Computed values

Crystal; Theory; Result
Al0.3125Ga0.6875As/In0.3125Al0.6875As0.25P0.75 heterostructure (substrate: GaAs(001)); HSE06 + spin-orbit coupling; "barrier height for electrons going from Al0.3125Ga0.6875As to In0.3125Al0.6875As0.25P0.75 -0.179 eV; barrier height for holes going from Al0.3125Ga0.6875As to In0.3125Al0.6875As0.25P0.75 0.519 eV; theoretical energy gap of Al0.3125Ga0.6875As 1.718 eV; theoretical energy gap of In0.3125Al0.6875As0.25P0.75 2.057 eV"
In0.3125Al0.6875N/Al0.125Ga0.875N heterostructure (substrate: GaN(0001)); HSE06 + spin-orbit coupling; "barrier height for electrons going from In0.3125Al0.6875N to Al0.125Ga0.875N 0.364 eV; theoretical energy gap of Al0.125Ga0.875N 3.466 eV"
AlAs0.75P0.25/In0.25Ga0.75As0.3125P0.6875 heterostructure (substrate: GaAs0.5P0.5(001)); HSE06 + spin-orbit coupling; "barrier height for electrons going from AlAs0.75P0.25 to In0.25Ga0.75As0.3125P0.6875 0.340 eV; barrier height for holes going from AlAs0.75P0.25 to In0.25Ga0.75As0.3125P0.6875 -0.386 eV; theoretical energy gap of AlAs0.75P0.25 1.883 eV; theoretical energy gap of In0.25Ga0.75As0.3125P0.6875 1.837 eV"
Mg0.375Zn0.625O/ZnO heterostructure (substrate: In0.0625Ga0.9375N(0001)); HSE06 + spin-orbit coupling; "barrier height for electrons going from Mg0.375Zn0.625O to ZnO -0.518 eV; theoretical energy gap of Mg0.375Zn0.625O 3.339 eV; theoretical energy gap of ZnO 2.467 eV"